{"compound": "LaOsSi3", "space_group": "I4mm, #107", "method": "r2SCAN meta-GGA", "ρ [g/cm³]": 7.48, "E_coh [eV/atom]": 5.88, "total density of states (TDOS) at EF [per eV per atom]": 0.37}
{"compound": "NaCrTi2O6", "space_group": "Cm", "method": "r2SCAN+U", "ρ [g/cm³]": 3.44, "decomposition energy ΔEd (compound minus competing phases) [meV/atom]": 53}
{"compound": "B2CsO6Ta", "space_group": "Pmn21, #31", "method": "DFT (PBE)", "ρ [g/cm³]": 4.76, "E_coh [eV/atom]": 6.60}
{"compound": "FO2V2", "space_group": "C2/c, #15", "method": "r2SCAN meta-GGA", "ρ [g/cm³]": 4.78, "decomposition energy ΔEd (compound minus competing phases) [meV/atom]": 25, "E_coh [eV/atom]": 5.85}
{"compound": "YAgZn2Te4", "space_group": "P3m1", "method": "r2SCAN+rVV10", "ρ [g/cm³]": 5.85, "decomposition energy ΔEd (compound minus competing phases) [meV/atom]": 29, "E_coh [eV/atom]": 3.39}
{"compound": "Co8FeS8", "space_group": "Fm-3m", "method": "r2SCAN meta-GGA", "ρ [g/cm³]": 5.72, "decomposition energy ΔEd (compound minus competing phases) [meV/atom]": 76, "E_coh [eV/atom]": 4.31, "total density of states (TDOS) at EF [per eV per atom]": 0.34}
{"compound": "CsI4LiMg", "space_group": "I222, #23", "method": "r2SCAN meta-GGA", "ρ [g/cm³]": 3.49, "E_coh [eV/atom]": 2.73}
{"compound": "CsCu2NbS4", "space_group": "Ama2, #40", "method": "DFT (PBE)", "ρ [g/cm³]": 3.75, "decomposition energy ΔEd (compound minus competing phases) [meV/atom]": -93, "E_coh [eV/atom]": 4.28}